First-principles data

TaSi2 in P6_222, Os dopant on a Si site by DFT-r2SCAN → QTAIM atomic charge q(Os) -1.17 e, local magnetic moment on Os 0 μ_B, defect relaxation volume 4.8 Å3, shortest Os-Si interatomic distance 2.52 Å, shortest Os-Ta interatomic distance 2.66 Å